Calculated properties

r²SCAN gives a (110) slab of Ge1 Ta1 (Immm) a WF of 4.75 eV. r2SCAN+rVV10 gives a (121) slab of As2 Ga1 Ni8 (Immm) (spin-unpolarized) a WF of 4.74 eV. r²SCAN gives hcp barium a DOS(EF) of 1.534 per eV per atom. r2SCAN+U gives HoY3Fe4Ge8O28 (P1) a compression modulus of 117 GPa. r²SCAN gives LaTiSbO6 (P312) (remark: with a line 83% as strong at 293 cm⁻¹) a ν of the most intense IR absorption of 405 cm^-1. r²SCAN predicts that a (100) slab of Ag1 Bi1 S1 (Pnma) has a surface energy per unit area of 0.30 J/m². DD-RSH-CAM with spin-orbit coupling predicts that wurtzite magnesium telluride has a calculated excess of the smallest direct bandgap over the fundamental bandgap at the DD-RSH-CAM level of 0.00 eV. r²SCAN predicts that a (21-32) slab of Ho5 Tl4 (P63/mcm) has a WF of 3.57 eV. r²SCAN gives the (110) surface of pyrite-type PtBi2 (Pa-3) a surface energy per unit area of 0.70 J/m². r²SCAN predicts that N4 Sc3 Ta1 (R-3m) has a magnetization M of 0.00 μ_B/atom. an estimate of Ce³⁺'s light (r2SCAN+U ΔSCF and a learned potential's force constants, scaled to measurement) predicts that LuAP (LuAP) has an estimated Ce³⁺ 5d→4f emission energy of 3.67 eV. r²SCAN predicts that Cu1 Ni1 O4 Pd1 (Imma) has a largest site-resolved magnetic moment of 1.18 μ_B, a μ_0M_s of 0.16 T, an absolute value of the spin polarization at EF of 100 % and a min(E_non-FM) − EFM of 13 meV per magnetic atom. r2SCAN+rVV10 predicts that K1 Pt2 Se3 (R-3m) has a ρ of 7.41 g/cm3, a ΔE vs. competing phases of -35 meV/atom and an energy of cohesion of 4.26 eV/atom. r²SCAN gives Fe1 Pt5 (Cmmm) an elongation of the equilibrium morphology of 1.01, a flatness of the crystal's equilibrium form of 1.09, an area-weighted mean surface energy from the Wulff construction of 1.836 J/m², a 5 nm particle formation energy of 0.001 eV/atom and a sphericity of the Wulff shape of 0.92. r²SCAN gives a (110) slab of Cd9 Pd4 Y11 (Cmmm) a surface energy per unit area of 1.15 J/m². r2SCAN+rVV10 predicts that thallium gallium telluride (TlGaTe2) (I4/mcm) has a ρ of 7.36 g/cm3, an energy of cohesion of 2.64 eV/atom and a DOS(EF) of 0.134 per eV per atom. an optimally tuned hybrid (PBE-based) predicts that Lu2 O6 U1 (P2/c) has an optimally tuned αSR of 22.4 % and a spread of the Wannier function used for tuning of 1.19 Å². r²SCAN gives Ni3Pt4Zn (I4/mmm) a cell volume per atom of 13.4 Å^3/atom. r²SCAN predicts that As5 La6 Se1 (C2/m) has a formation energy from the elements of -1.95 eV/atom. r2SCAN+rVV10 predicts that Ca1 Cr2 F12 (R-3) has a ρ of 3.19 g/cm3, a ΔE vs. competing phases of 2 meV/atom and an energy of cohesion of 4.16 eV/atom. r²SCAN predicts that the (110) surface of Mg3Pt5 (Cmmm) has a surface energy per unit area of 1.73 J/m². HSE06+D3 gives Cl4 K1 O1 Ta1 (C2) a formation energy from the elements of -2.04 eV/atom. r2SCAN+rVV10 predicts that cubic Laves phase CaPt2 (face: (1 1 1), rich: Pt) has an E_surf of the energetically preferred (111) termination in the Pt-rich limit of 1.39 J/m². r²SCAN predicts that S(i) in Ir1 Zn15 (P-6m2) has an excess volume of the cell with one added S atom over the pristine cell of 73.4 Å³ and a Δμ_tot of the cell upon incorporation of a single S atom of 0.00 μ_B. r2SCAN+rVV10 predicts that Cd5 Se4 Te1 (P3m1) has a ρ of 5.64 g/cm3, a ΔE vs. competing phases of 12 meV/atom and an energy of cohesion of 2.66 eV/atom. HSE06 gives Al9 N1 Sb8 (P1) a calculated Eg of 0.90 eV. the study of adsorption in HSE06 (starting from r2SCAN's structures) gives a (010) slab of wolframite-type indium tantalate a HSE06 adsorption energy of OH of 2.21 eV. r²SCAN predicts that a (111) slab of Co2 Ga3 Mn1 (P4/mmm) has a WF of 4.50 eV. HSE06 gives Ca8 Hf1 O40 Sn15 (Cm) a formation energy from the elements of -2.08 eV/atom. r²SCAN gives Co8 Fe3 Ga4 Sc1 (R-3m) a magnetization M of 0.99 μ_B/atom. HSE06 predicts that Bi1 Ga1 O3 (R3c) has a calculated Eg^dir of 4.43 eV. the study of adsorption in BEEF-vdW (on RPBE's structures) gives the (0001) surface of Mo2Ga2C (P63/mmc) a standard deviation of the hydrogen adsorption energy over the BEEF-vdW ensemble of 0.10 eV.